r2SCAN+D3(BJ)+SOC predicts that Pt substituting for Au in LaAuAs in P63/mmc (1 in 8) has an electronic density of states near the Fermi level (within about 0.4 eV) of 0.595 states/eV per atom. LDA predicts that the (100) surface of TlGaSe2 in I4/mcm (15.9 Å film) has an ionisation energy of 6.0 eV. HSE06 gives a (10-10) slab of intermetallic SrIn<sub>5</sub> in P6/mmm (17.9 Å film) (remark: doubtful: it includes the strain energy of another functional's geometry) a surface energy σ of 0.6 J m-2. HSE06 predicts that neutral Vac<sub>Mn</sub> in HMnCl<sub>3</sub> in P-1 (30-atom cell, from the pure elements) (remark: not the ground state; doubtful: it includes the strain energy of another functional's geometry) has a formation energy of 5.3 eV. optB86b-vdW predicts that intermetallic ZrRhPdAl in I-4m2 (remark: doubtful: it includes the strain energy of another functional's geometry) has a formation energy of -0.9 eV atom⁻¹. PBEsol predicts that neutral Co<sub>P</sub> (9-fold site) in cobalt phosphide (Co<sub>7</sub>P<sub>4</sub>) in P-6m2 (33-atom cell) has an electronic density of states near the Fermi level (within about 0.4 eV) of 1.054 states/eV per atom, an electron spin polarization in an energy window around E<sub>F</sub> of -31.50 %, a total spin magnetic moment of the cell of 9.268 μB and a maximum spin magnetic moment on a single atom of 2.082 μB. HSE06 predicts that a (100) slab of titanium gallium nitride (Ti<sub>3</sub>GaN) in P4/mbm (14.1 Å film) (remark: doubtful: it includes the strain energy of another functional's geometry) has a surface energy σ of 2.2 J m-2. PBEsol predicts that Pb<sub>Mg</sub> in intermetallic MgSc<sub>3</sub>Au<sub>2</sub> in Pmc2<sub>1</sub> (1 in 4) has a substitution energy of 0.1 eV.